According to PBEsol+DMFT, ordered Ta0.25Nb0.75Co2 in No. 156 has a largest screened d-shell local moment in the paramagnetic phase of 0.391 μB and a largest unscreened (instantaneous) d-shell local moment of 1.766 μB.